First-principles data

The (110) surface plane of Ti4CO (space group I4_1md) (4.9 Å film) was studied in SOGGA (remark: doubtful: it includes the strain energy of another functional's geometry), where its E_surf equals 2.9 J/m^2.
The (010) surface plane of Au2SrSiSe4 (space group I222) (7.7 Å film) was studied in PBEsol, where its E_surf equals 0.3 J/m^2.